compound, symmetry, case, functional, result
NiTi2, "Fm-3m, #225", -, vdW-DF-C09, lowest zone-centre optic mode frequency (negative when imaginary) 233.0 1/cm
Tl2ZnCl4 (thallium tetrachlorozincate), "P2_1, #4", -, GGA-PBE, lowest zone-centre optic mode frequency (negative when imaginary) 24.01 1/cm
fluorite-type CoSi2, Fm-3m, -4.5% biaxial strain in the (001) plane, GGA-PBEsol, lowest zone-centre optic mode frequency (negative when imaginary) 307.6 1/cm
ordered AlSb0.25As0.75, "P-43m, #215", "biaxial ε_∥ = +1.5%, (001) plane", GGA-PBEsol, lowest zone-centre optic mode frequency (negative when imaginary) 81.41 1/cm
YSc4N5, "I4/m, #87", "biaxial ε_∥ = +2%, (110) plane", GGA-PBEsol, lowest zone-centre optic mode frequency (negative when imaginary) 130.5 1/cm
BAlN2, "P3m1, #156", -, GGA-PBE, lowest zone-centre optic mode frequency (negative when imaginary) 160.6 1/cm; ⟨ε_∞⟩ 4.833; mean long-wavelength refractive index 2.198; Δn (n_e − n_o) 0.004
cubic strontium hafnium oxide, "Pm-3m, #221", -, rSCAN, lowest zone-centre optic mode frequency (negative when imaginary) 40.56 1/cm
MgTe3, "P-42_1m, #113", -, GGA-PBEsol, lowest zone-centre optic mode frequency (negative when imaginary) 30.38 1/cm
beta-trisilicon tetranitride, "P6_3/m, #176", -, WC, lowest zone-centre optic mode frequency (negative when imaginary) 173.6 1/cm
RbZn2AsS, I-4m2, -, PET-MAD-S 1.6 (machine-learned potential), lowest zone-centre optic mode frequency (negative when imaginary) 36.26 1/cm
cubic indium(III) arsenide, "F-43m, #216", uniaxial [111] strain of -1.5%, LDA, lowest zone-centre optic mode frequency (negative when imaginary) 217.2 1/cm
Ga5AlAs6, "C222, #21", -, MACE-MPA-0 (machine-learned potential), lowest zone-centre optic mode frequency (negative when imaginary) 76.19 1/cm
Mn2AlO4, "Imma, #74", -, GGA-PBE, lowest zone-centre optic mode frequency (negative when imaginary) 97.47 1/cm
monoclinic NiTi, -, "biaxial ε_∥ = -4.5%, (010) plane", PET-MAD-S 1.6 (machine-learned potential), lowest zone-centre optic mode frequency (negative when imaginary) 148.0 1/cm
white tin (elemental tin), -, -, GGA-PBEsol, lowest zone-centre optic mode frequency (negative when imaginary) 42.55 1/cm
CuAl2-type Zr2Rh, -, -, PET-OMat-S (machine-learned potential), lowest zone-centre optic mode frequency (negative when imaginary) 73.23 1/cm